formula & space group & theory & result \\
\hline
GaBO3 & Cmcm & r²SCAN & shear modulus 86 GPa; Young's modulus 224 GPa \\
MgV$_{4}$O$_{9}$ & P4/n & HSE06, on the structure from r²SCAN+U & electronic permittivity 3.84 \\
NiPdO$_{3}$ & R3c & r²SCAN+U & density 6.91 g/cm³; energy above competing phases 26 meV/atom \\
Hf$_{2}$W$_{6}$Be$_{6}$SiC$_{12}$ & C2/m & HSE06 & net magnetic moment 0.00 μB per atom \\
Cr$_{2}$C & Pbcn & r²SCAN & largest atomic moment 1.88 μB; magnetisation 0.00 T; size of the spin polarisation at Fermi level 0.00 %; lead of parallel spins over the best other order -103 meV per magnetic atom \\
CsAlO2 & Cmce & r²SCAN0, of the electrons alone, at long wavelengths & birefringence 0.022; refractive index 1.626 \\
MgHgZn2S4 & I-42m & r²SCAN & formation energy -0.94 eV per atom \\
Co$_{2}$Pt$_{3}$ & I4/mmm & r²SCAN & volume 13.8 Å³ per atom \\